Calculated properties

r2SCAN+rVV10 run on amorphous SiOCN with 11% H (modelled as Si40O40N18C10H14), reaction Si-C + HBr → Si-Br + H-C of one molecule with one Si-C bond, at one 2.03 Å bond picked for a low transition state, with the attacked Si bonded to 1 O, 1 N and 2 C, and the leaving C to 4 Si at angles of 99°, 115° and 116° to the bond, in the product (remark: the glass is a bond-switching model) finished: distance from the attacked Si to the leaving C = 3.42 Å, distance from the attacked Si to the molecule's Br = 2.35 Å, distance from the molecule's Br to the transferred H = 3.49 Å, distance from the leaving C to the transferred H = 1.09 Å
HSE06 on r2SCAN geometries run on amorphous In-Zn oxide (In:Zn = 1:5), Zn atom (bonded to 5 O and 1 H; to 4 O without the defect; 2.13 Å from the defect) at an O vacancy with one H 4.0 Å away (charge -1; as H on metal; the missing O was bonded to 4 Zn; the metals nearest to the vacant site are In at 1.9 Å, Zn at 2.0 Å, Zn at 2.0 Å, Zn at 2.0 Å and In at 3.2 Å) (remark: such values missed their lab check; a learned potential made the glass; it may ionize in a larger cell; metals trap two of the electrons, and in HSE06 such forms are almost never as stable as charge +1) finished: quadrupole coupling C_Q of ⁶⁷Zn = -17.9 MHz
r2SCAN ΔSCF run on hexagonal gallium(III) nitride, complex of substitutional Li on the Ga site and the N vacancy, charge -1, atom: N with 3 Ga at 1.88 to 1.90 Å and 1 Li at 1.95 Å, 2.0 Å from the defect (remark: such values missed their lab check) finished: core-level N 1s binding-energy shift (relative to the perfect crystal) = -1.34 eV, initial-state part of the N 1s shift (relative to the perfect crystal) = -1.42 eV, final-state (screening) part of the N 1s shift (relative to the perfect crystal) = 0.08 eV
r2SCAN+rVV10 run on Y₂Si₂O₇ in non-crystalline form, one H2O molecule (remark: not checked against measurements; a learned potential made the glass; for the intact gas, which may also react with the glass) finished: solution energy at the lowest site (from the free gas, negative if bound, median over 5 cells) = -1.24 eV, solution energy at the lowest site with zero-point energy (from the free gas, negative if bound, median over 5 cells) = -1.11 eV